First-principles data

r²SCAN+D3(BJ)-ATM+SOC predicts that Ti4TaN4 (100) (space group I4/m, #87) (10.0 Å slab) has a calculated E_gap of 0.0 eV.
HSE06 gives Sr2ZnPBi (100) (space group Cmc21, #36) (8.8 Å slab) a calculated E_gap of 1.0 eV.
GW (G0W0@PBEsol) predicts that RbAgH2Br4 (010) (space group I222, #23) (4.0 Å slab) has a calculated E_gap of 6.5 eV.
HSE06 gives ScIrBi (110) (space group F-43m, #216) (11.3 Å slab) a calculated E_gap of 0.0 eV.
HSE03 predicts that Y4Au5In (space group P4/mmm, #123) has a calculated E_gap of 0.0 eV.
PBEsol+DMFT gives TiIr (space group P4/mmm, #123) a calculated E_gap of 0.0 eV. As measured, TiIr (phase not stated) has a band gap of 0 eV (a metal, no gap).
HSE06 predicts that the (110) surface of HfTi2V2N5 (space group I4/mmm) (4.2 Å film) has a calculated E_gap of 0.0 eV.
r²SCAN+D3(BJ) gives a nanosheet of SbSeCl (space group C2/m, #12) (2-layer stack) a calculated E_gap of 1.3 eV.
HISS predicts that TaW4S8Se2 (space group Cm, #8) has a calculated E_gap of 0.0 eV.
MS-B86bl gives In3PSb2 (11-20) (space group P-3m1, #164) (8.0 Å slab) a calculated E_gap of 0.0 eV.
HSE06 gives a (001)-oriented surface of MoSi2 (molybdenum disilicide) (space group Pnma, #62) (4.2 Å slab) a calculated E_gap of 0.0 eV.
HSE06 predicts that La6GeTe3S2 (010) (space group C2/m, #12) (12.9 Å slab) has a calculated E_gap of 0.0 eV.